Computed values

- Ti9ZnIn2 (P4/mmm), neutral indium vacancy defect (Vac(In)), supercell size: 24 atoms, reference: pure elements: HSE (remark: doubtful: it includes the strain energy of another functional's geometry) formation energy E_f 3.8 eV
- Ag2CuAl4 (Imm2), neutral aluminum vacancy defect (Vac(Al)) (next to 2 Ag and 10 Al), supercell of 35 atoms: r²SCAN+D4 near-Fermi-level density of states (DOS, window half-width ≈ 0.4 eV) 0.317 states/eV per atom
- PtAu (P63/mmc), (10-10) surface, 12.1 Å film: HSE (remark: doubtful) workfunction 5.5 eV
- rock-salt PuBi(110), 8.9-Å-thick slab: BEEF-vdW (remark: not the ground state; doubtful: it includes the strain energy of another functional's geometry) surface energy σ 0.8 J m⁻²
- zircon-type ScVO4(110) (I41/amd), 7.2-Å-thick slab: HISS valence band maximum below the vacuum level 9.4 eV
- CaIr2Si (I41/amd): GAM near-Fermi-level density of states (DOS, window half-width ≈ 0.4 eV) 0.484 states/eV per atom
- Na2LiTaS4 (P-42m), Zr substituting for Ta, 1 in 4: r²SCAN cell parameter a 6.887 Å, c-axis lattice parameter 6.112 Å, avg. dopant–NN distance (4 neighbors) 2.394 Å, relative change in mean atomic volume 0.928 %
- V4Pd (Fmmm): PET-OMat-S (machine-learned potential) atomic volume 14 A^3/atom